Calculated properties

Calculations on thermal ALD of Ir on Ir(100) from Ir(acac)3, then H2 (doses: 10 Pa for 2 s then 100 Pa for 10 s, with 5 s purges, acac: acetylacetonate) with a mean-field microkinetic model on rev-vdW-DF2 (worse than guessing on published processes) (remark: this model missed its lab check; the model has no sink for the precursor's carbon, so any that stays limits growth; no sign that the precursor is stable; saturation is unsure, as dense layers rebuild the surface; the precursor may go on decomposing, so the real window may end far lower; the film may be impure) yield a highest temperature of the ALD window (scanned from 50 to 400 °C) of 400 °C.
With a mean-field microkinetic model on RPBE//rev-vdW-DF2 (worse than guessing on published processes), we obtain for a thermal ALD recipe for Rh on Rh(211) that doses dicarbonyl(cyclopentadienyl)rhodium(I), O₂ and H₂ in that order (doses: 10 Pa for 2 s then 100 Pa for 10 s then 100 Pa for 10 s, with 5 s purges) (remark: this model missed its lab check; every site acts as a step edge in the model; the precursor already loosens a ligand as it lands; the model has no sink for the precursor's carbon, so any that stays limits growth; no sign that the precursor is stable; saturation is unsure, as dense layers rebuild the surface; near this end, the outcome rests on a by-product's vapour pressure, which is very unsure) a highest temperature of the ALD window (scanned from 50 to 400 °C) of 400 °C.
Calculations on thermal atomic layer deposition of ruthenium on Ru(101̄1) with ruthenium acetylacetonate (Ru(acac)3) followed by O₃ and then H₂ (doses: 10 Pa for 2 s then 100 Pa for 10 s then 100 Pa for 10 s, with 5 s purges, acac: acetylacetonate) with a mean-field microkinetic model on r2SCAN+rVV10//rev-vdW-DF2 (worse than guessing on published processes) (remark: this model missed its lab check; the precursor already loosens a ligand as it lands; the model has no sink for the precursor's carbon, so any that stays limits growth; no sign that the precursor is stable; saturation is unsure, as dense layers rebuild the surface) yield a highest temperature of the ALD window (scanned from 50 to 400 °C) of 400 °C.